Q: What does r²SCAN ΔSCF give for a Zn atom (neighbours O at 1.91, 1.97, 1.97 and 2.11 Å; nearest metal Ga at 2.79 Å) in non-crystalline InGaZnO4 formed by cooling at 270 kelvin per picosecond (defect-free, quenched sample 5) (remark: not checked against measurements; a learned potential made the glass)?
A: The E_B(Zn 2p) − ⟨E_B(Zn 2p, defect-free film)⟩ is -0.07 eV.